DFT results

SnHfSiO6 (No. 3), using the SnGeSiO6 cell parameters by DFT-LDA (remark: doubtful) -> hole conductivity effective mass (directional harmonic mean) 1.956 mₑ
CdZn4S5 (No. 160), +2% [0001] uniaxial strain, lateral dimensions fixed by DFT-LDA -> hole conductivity effective mass (directional harmonic mean) 0.516 mₑ
La2PbS4 (I-42d), +3% uniaxial strain along [110] by DFT (PBE) -> hole conductivity effective mass (directional harmonic mean) 0.753 mₑ, strain energy 2.361 meV atom⁻¹, uniaxial stress (+ tensile, − compressive) 0.888 GPa
thortveitite-type indium digermanate, -0.8% [100] uniaxial strain by DFT (PBE) -> hole conductivity effective mass (directional harmonic mean) 1.290 mₑ, strain energy 0.362 meV atom⁻¹, uniaxial stress (+ tensile, − compressive) -0.959 GPa
Pb3ICl5, freestanding sheet by r2SCAN meta-GGA -> hole conductivity effective mass (directional harmonic mean) 2.048 mₑ
Al2TeSe (No. 160) by r²SCAN+rVV10 -> hole conductivity effective mass (directional harmonic mean) 0.362 mₑ
Li2GeS3 (Cc), +2.25% shear strain between [001] and [010] by PBE+D3(BJ) (remark: doubtful) -> hole conductivity effective mass (directional harmonic mean) 0.830 mₑ
Cd2Zn6SeS5Te2 (Cmm2) by PBE+D3 (remark: doubtful) -> hole conductivity effective mass (directional harmonic mean) 0.284 mₑ
Ga2AlP2As (P3m1) by DFT-LDA -> hole conductivity effective mass (directional harmonic mean) 0.192 mₑ
InScN2 (No. 12) by DFT (PBEsol) (remark: doubtful) -> hole conductivity effective mass (directional harmonic mean) 0.603 mₑ
matlockite-type BaFCl (P4/nmm), at 3 GPa by r2SCAN meta-GGA -> hole conductivity effective mass (directional harmonic mean) 1.430 mₑ
RbPbI2Br (No. 47), under an applied pressure of 3 GPa by optB88-vdW -> hole conductivity effective mass (directional harmonic mean) 0.307 mₑ